Calculated properties

formula	method	remark	threshold voltage shift [V]	increase in stack thickness [Å]	energy difference ΔE per cation relative to the parent oxide crystal [eV]
amorphous-SiO2/mostly crystalline HfO2 interface with an oxide layer of Nb and Dy in a 75:25 ratio	r2SCAN	a learned potential made the glass	-0.151	3.143	-0.098
amorphous-SiO2/mostly crystalline HfO2 interface with an oxide layer of Te and Zr in a 75:25 ratio	r2SCAN	a learned potential made the glass	-0.697	3.362	-0.151
amorphous SiO2/largely crystalline HfO2 with an oxide layer of 75% Y and 25% Sr	r2SCAN	a learned potential made the glass	-0.587	2.568	-0.387
amorphous SiO2/largely crystalline HfO2 with an oxide layer of 50% Al and 50% Dy, at 3.6×10¹⁴ cations/cm²	r2SCAN	a learned potential made the glass; this method failed its lab check	-0.112	1.168	0.138
a-SiO2/mostly crystalline HfO2 interface with a 50/50 Bi/Sn mixed-oxide layer at 3.6×10¹⁴ cations per cm²	r2SCAN	a learned potential made the glass; this method failed its lab check	-0.192	1.526	0.101
amorphous SiO2/largely crystalline HfO2 with an oxide layer of 50% La and 50% Li	r2SCAN	a learned potential made the glass	-0.989	1.917	-0.657
amorphous SiO2/largely crystalline HfO2 with an oxide layer of 75% Zr and 25% Na	r2SCAN	a learned potential made the glass	-0.462	2.401	-0.113
amorphous-SiO2/mostly crystalline HfO2 interface with an oxide layer of V and Ge in a 75:25 ratio	r2SCAN	a learned potential made the glass	-0.283	3.466	-0.073
amorphous-SiO2/mostly crystalline HfO2 interface with an oxide layer of La and Sr in a 50:50 ratio	r2SCAN	a learned potential made the glass	-0.976	2.746	-0.782
amorphous-SiO2/mostly crystalline HfO2 interface with an oxide layer of Ca and Nb in a 75:25 ratio	r2SCAN	a learned potential made the glass	-0.777	2.355	-0.610
amorphous-SiO2/mostly crystalline HfO2 interface with an oxide layer of Nd and In in a 75:25 ratio	r2SCAN	a learned potential made the glass	-0.506	2.643	-0.154
amorphous-SiO2/mostly crystalline HfO2 interface with an oxide layer of Dy and Ta in a 50:50 ratio	r2SCAN	a learned potential made the glass	-0.116	2.893	-0.010
a-SiO2/mostly crystalline HfO2 interface with a 50/50 Tc/Y mixed-oxide layer at 3.6×10¹⁴ cations per cm²	r2SCAN	a learned potential made the glass; this method failed its lab check	-0.266	2.197	0.097
amorphous-SiO2/mostly crystalline HfO2 interface with an oxide layer of Be and In in a 50:50 ratio	r2SCAN	a learned potential made the glass	-0.078	1.759	0.431
amorphous-SiO2/mostly crystalline HfO2 interface with an oxide layer of In and Ca in a 75:25 ratio	r2SCAN	a learned potential made the glass	-0.485	2.266	0.084
a-SiO2/mostly crystalline HfO2 interface with a 50/50 Ce/Gd mixed-oxide layer at 10.9×10¹⁴ cations per cm²	r2SCAN	a learned potential made the glass; this method failed its lab check	-0.702	4.206	0.173